Computed values

Ca2LaBiO6 in C2/m, on the lattice of Ca2LaNbO6 by r²SCAN+D3(BJ)-ATM (remark: without LO-TO splitting) → highest phonon wavenumber at q = 0 (without LO–TO splitting) 699 cm⁻¹
ScNiCoIn in No. 216 by DFT (PBEsol) (remark: without LO-TO splitting) → highest phonon wavenumber at q = 0 (without LO–TO splitting) 252 cm⁻¹
WMoRu₅Rh in No. 38 by DFT (PBEsol) (remark: without LO-TO splitting) → highest phonon wavenumber at q = 0 (without LO–TO splitting) 245 cm⁻¹
Ti₃Cu₄ in No. 139, (001) in-plane biaxial strain of -2% by PET-OMat-S (machine-learned potential) (remark: without LO-TO splitting) → highest phonon wavenumber at q = 0 (without LO–TO splitting) 321 cm⁻¹
β-BaZrP₂O₈ by DFT (r2SCAN) (remark: without LO-TO splitting) → highest phonon wavenumber at q = 0 (without LO–TO splitting) 1207 cm⁻¹
TaPd in No. 129, [100] axis strained uniaxially by +0.8% by HISS (remark: without LO-TO splitting) → highest phonon wavenumber at q = 0 (without LO–TO splitting) 211 cm⁻¹
MgZn2S3 in P63mc by DFT (PBEsol) (remark: without LO-TO splitting) → highest phonon wavenumber at q = 0 (without LO–TO splitting) 410 cm⁻¹
InGa₆P₄Sb₃ in No. 8 by DFT (PBEsol) (remark: without LO-TO splitting) → highest phonon wavenumber at q = 0 (without LO–TO splitting) 353 cm⁻¹